Simulation summary

* MnCo7 (Fm-3m), +1% biaxial strain in the (001) plane: SevenNet-l3i5 (machine-learned potential) cell volume per atom 10.5 Å3/atom
* Pb2Cd3SeTe4 (I4mm): DFT-PBEsol cell volume per atom 28.8 Å3/atom
* La5AgSe8 (I-4): SCAN0 cell volume per atom 26.4 Å3/atom
* Y₅LiIn₄ (P4/mmm), +2.4% [100] uniaxial strain: DFT-PBEsol cell volume per atom 25.2 Å3/atom